crystal; symmetry; case; theory; remark; result
Y-doped antipolar orthorhombic Pbca Hf0.5Zr0.5O2 with 12.5% Y on the cation sites and 3.12% charge-compensating O vacancies on the O sites; -; epitaxially strained to the (111) plane of the polar phase at 0% biaxial strain, in its own lowest-energy orientation, single Hf14Zr14Y4O62 SQS; r²SCAN+rVV10; -; "effective CN of Y 6.7; mean Y bond length 2.281 Å; effective CN of Hf 6.6; mean Hf bond length 2.123 Å; effective CN of Zr 6.6; mean Zr bond length 2.141 Å"
HCHO adsorbed on Mo(110) precovered with 1.8 CH2CHCHCH2 per nm²; -; 1.12 nm² cell; rev-vdW-DF2; the layer has a lower arrangement that the search missed; "shortest C–Mo bond length between adsorbate and surface 2.29 Å; shortest H–Mo bond length between adsorbate and surface 2.07 Å; shortest O–Mo bond length between adsorbate and surface 2.09 Å; largest C-H bond length inside the adsorbate 1.15 Å; carbon–oxygen bond length in the adsorbate 1.43 Å"
the reaction Si3H8* → SiH3SiH2SiH2* + H* on Ru/Si-terminated CsCl-type RuSi(110) precovered with 14.4 Si per nm²; -; 0.97 nm² cell; harmonic transition-state theory on RPBE//rev-vdW-DF2; the reactant is unbound in this method, so this means little; "log10 of the forward rate constant in s⁻¹ at 200 °C 4.5; log10 of the forward rate constant in s⁻¹ at 300 °C 5.9; log10 of the forward rate constant in s⁻¹ at 400 °C 6.8"
a shorted capacitor of wurtzite Al0.67Sc0.33N (0001) on Pt(111) and under Hf-ended HfN(111); -; 8 cation planes thick, ordered alloy with zigzag chains of the rarer cation, fcc Pt and rock-salt HfN strained to fit the film, abrupt single-domain model, polarized toward the top interface, planes counted from the interface that the polarization points away from; r²SCAN+rVV10; not checked against measurements; "out-of-plane polar cation–anion displacement in cation layer 1 0.39 Å; out-of-plane polar cation–anion displacement in cation layer 2 0.46 Å; out-of-plane polar cation–anion displacement in cation layer 3 0.46 Å; out-of-plane polar cation–anion displacement in cation layer 4 0.45 Å; out-of-plane polar cation–anion displacement in cation layer 5 0.45 Å; out-of-plane polar cation–anion displacement in cation layer 6 0.46 Å"
bare monoclinic HfO2(-111); -; "C atom (in C3H7O; bonded to H, O and 2 C) of the adsorbed product of the step Ti(OiPr)4 → Ti(OiPr)3* + OiPr*, coverage 0.76 per nm²"; HSE06 ΔSCF on r²SCAN+rVV10 geometries; "not checked against measurements; the product may have lower forms"; core-level C 1s binding-energy shift (relative to C bonded to H, O and 2 C in gaseous Ti(OiPr)4) -0.60 eV
diamond cubic Si; -; nearest-neighbor Zn_{Si}–Na_{i} pair, charge 0, spin 1/2, about Cs symmetry, nucleus: Si with 4 Si at 2.35 to 2.36 Å, 3.75 Å from the atom with the most spin, mean of 2 alike; HSE06; "probably depends on the cell's size; the isotropic part lacks core polarization"; "smallest-magnitude principal value of the ²⁹Si hyperfine tensor -9.15 MHz; ²⁹Si hyperfine parameter A2 (principal values ordered by magnitude) -9.68 MHz; largest-magnitude principal value of the ²⁹Si hyperfine tensor -24.9 MHz"
amorphous oxide with a metal composition of In:Ga:Zn = 1:3:6; -; "O atom (bonded to 1 Ga and 2 Zn; 3.65 Å from the defect) at an O vacancy holding one H (charge -1; as H on metal; the missing O was bonded to 1 Ga and 3 Zn; nearest metals Zn at 1.5 Å, Ga at 1.7 Å, Zn at 2.0 Å, Zn at 2.3 Å and Ga at 3.5 Å)"; r2SCAN; "such values missed their lab check; a learned potential made the glass; metals trap two of the electrons, and in HSE06 such forms are almost never as stable as charge +1"; "¹⁷O C_Q 4.26 MHz; asymmetry parameter η of the electric field gradient tensor 0.81"
polar orthorhombic (space group No. 29) ZrO2 with Mg on 3.12% of cation sites, compensating V_O on 1.56% and uncompensated V_O on 3.12% of O sites; -; zero stress, single Zr31MgO61 SQS, single domain, axis 1 ∥ long axis, axis 3 ∥ P (fluorite reference); HSE06; "not checked against measurements; functionals disagree widely"; "d33 piezoelectric coefficient -1.9 pm/V; piezoelectric strain coefficient d33,f of a laterally clamped film, along c -2.83 pm/V"
Al1 Ru1; Pm-3m; one I atom captured by the Al monovacancy, I coordinated by 8 Ru and 6 Al, vacancy formation energy included, I from HI releasing H2, removed Al referenced to elemental Al; PBEsol on rescaled r²SCAN geometries; not checked against measurements; "E_sol (no ZPE) 2.83 eV; solution energy including r2SCAN zero-point energy 2.86 eV"
an O vacancy with added 2 H near the interface of amorphous HfO2 on amorphous InGaZnO4; -; 6.3 Å into the amorphous InGaZnO4 from interface 1; r2SCAN; "one site in one model; a nearby site is lower; a lower state of another sort isn't counted; a lower structure may be missing; the passivant doesn't stay bonded at the defect; includes a wider rearrangement of the stack; its depth differs with its charge; not checked against measurements"; Eb relative to 2 free H atoms (positive if bound), at fixed charge q = +2 5.68 eV
Zn(C2H5)2 adsorbed at Ru(0001) with 3.1 nm⁻² of pre-adsorbed Me-amd; -; 1.59 nm² cell, Me-amd: N,N'-dimethylacetamidinate; rev-vdW-DF2; this method missed its lab check on clean surfaces; surface binding energy of the adsorbate, Eb (negative if bound) -0.72 eV
non-crystalline Ga2O3; -; "Ga atom (bonded to 6 O; 3.46 Å from the defect) at an O vacancy holding one H (charge +1; as H on metal; the missing O was bonded to 3 Ga; nearest metals Ga at 1.9 Å, Ga at 1.9 Å, Ga at 2.2 Å, Ga at 3.2 Å and Ga at 3.4 Å)"; r2SCAN; "such values missed their lab check; a learned potential made the glass"; "NQCC C_Q for Ga-71 -15.8 MHz; asymmetry parameter η of the electric field gradient tensor 0.54"
amorphous SiO2 with 4.1 OH groups per square nanometer; -; "reaction O-H* + O-SiF3* → (O)2SiF2* + HF (later ligand exchange; following O-H* + SiF4 → O-SiF3* + HF; the grafted Si is bonded to one O of the surface), 1.45 nm² slab cell"; transition-state theory on HSE06-D3(BJ)//r²SCAN+rVV10; "r2SCAN+rVV10 missed its lab check on barriers; a higher saddle may lie on the way; one patch of a glass that a learned potential made"; "log10[k(100 °C)/s⁻¹] -1.0; log10[k(200 °C)/s⁻¹] 1.5; log10[k(300 °C)/s⁻¹] 3.1; log10[k(400 °C)/s⁻¹] 4.2"
Pb substituting for Al at the Σ9 (221)[1-10] symmetric tilt grain boundary in fcc Al; -; one Pb atom per 0.48 nm² of boundary, pulled along its normal at 0 K with the lateral lattice held, 80-site bicrystal 5.6 Å across at its narrowest with boundaries 14 Å apart, strain counted from the clean bicrystal's length; r2SCAN; not fully relaxed; "largest inscribed sphere radius at 21% strain, with atoms treated as points 3.8 Å; largest lateral slip between neighbouring atoms at 21% strain 2.5 Å"
gaseous ScCl3(PMe3)⁻; -; doublet, anion of: trichloro(trimethylphosphine)scandium; ωB97X-D3(BJ); -; zero point energy (ZPE) 3.209 eV
CH3 adsorbed on Rh(211) precovered with 1.7 acac per nm²; -; 1.78 nm² cell, acac: acetylacetonate; rev-vdW-DF2; -; "shortest C–Rh bond length between adsorbate and surface 2.11 Å; shortest H–Rh bond length between adsorbate and surface 1.96 Å; largest C-H bond length inside the adsorbate 1.15 Å"
(Be, Zr) co-doped layered hexagonal AlN with 8.33% Be and 8.33% Zr on the cation sites, layers held flat; -; zero external stress, random alloy modelled by one Al40Be4Zr4N48 SQS; HSE06 on r²SCAN+rVV10 geometries; this method missed its lab check; calculated band-gap energy (counting any defect levels) 3.05 eV
the reaction Ti(CH3CH(CH2)O)* → Ti* + CH3CH(CH2)O* on Si/Ti-terminated C54-TiSi2(131) (axes a < b < c); -; -; RPBE//rev-vdW-DF2; this method puts whole depositions too far uphill; energy of reaction with all species adsorbed separately 0.67 eV
dissociation of adsorbed BHOC(CH3)(CHC(CH3)(O)) into adsorbed BOC(CH3)(CHC(CH3)(O)) and an adsorbed H atom on the (111) surface of Pt; -; -; harmonic transition-state theory on RPBE//rev-vdW-DF2; the saddle has no imaginary mode on a rigid slab; "log10 of the forward rate constant in s⁻¹ at 200 °C 12.3; log10 of the forward rate constant in s⁻¹ at 300 °C 12.4; log10 of the forward rate constant in s⁻¹ at 400 °C 12.4; log10 of the backward rate constant in site⁻¹ s⁻¹ at 300 °C and unit coverages 6.4"
hexagonal La2O3; -; nearest-neighbor F_{O}–V_{O} pair, most favourable atomic arrangement for each defect charge; DD-r²SCAN; "the spin is unsure; the supercell may bias an open shell's anisotropy; not checked against measurements"; "lowest principal value of the defect elastic dipole, q = -2, Fermi energy at the valence-band maximum (expansion positive) 3.7 eV; intermediate principal value of the elastic dipole tensor (positive = expansive) for charge state -2, Fermi level at the VBM 10.9 eV; elastic dipole tensor, max. principal value (q = -2, EF at VBM, > 0 for expansion) 13.0 eV"
amorphous In-Ga-Zn oxide (In:Ga:Zn = 1:3:2); -; "H atom (neighbours Ga at 1.69 Å (which has 4 O), Zn at 1.85 Å (4 O), Zn at 1.87 Å (5 O); nearest O at 2.23 and 2.33 Å) at an O vacancy with one H 3.9 Å away (charge -1; as H on metal; the missing O was bonded to 1 Ga and 3 Zn; the metals nearest to the vacant site are Ga at 1.6 Å, Zn at 1.6 Å, Ga at 2.0 Å, Ga at 3.2 Å and Ga at 3.3 Å)"; HSE06 on r²SCAN geometries; "such values missed their lab check, which had only other elements; a learned potential made the glass; it may ionize in a larger cell; metals trap two of the electrons, and in HSE06 such forms are almost never as stable as charge +1"; "C_Q(²H) -0.041 MHz; asymmetry parameter η of the electric field gradient tensor 0.52"
P on Si's site with added H near the interface of HfO2/SiO2 on Si(001); -; 3.1 Å deep in Si, interface 1, top SiO2/Si(001) interface; HSE06; "one site in one model; this method missed its lab check"; isotropic part of the P-31 hyperfine tensor on the atom with the most spin, charge state +1 440.4 MHz
amorphous oxide with a metal composition of In:Ga:Zn = 1:4:1; -; O atom (bonded to 3 Ga at 1.86 to 1.96 Å), non-defective cell, melt-quench realization 5; LAK on r²SCAN geometries; "such values missed their lab check; a learned potential made the glass"; ¹⁷O C_Q 5.80 MHz
P at the Cu(111)/TiN(111) coincidence interface with Ti-terminated TiN; -; Γ = 1/0.66 atoms/nm², 4:3 interface supercell, twisted by 30°, TiN lattice strained -2.4% and -2.4%; RPBE; "the same calculation in r2SCAN missed its lab check; an idealized interface, with no sites tried inside the TiN; the conductor would break within itself first"; solute-induced change in the work of separation per solute atom in the Rice-Wang model, solute on the Cu side after fracture (negative = embrittling) 0.07 eV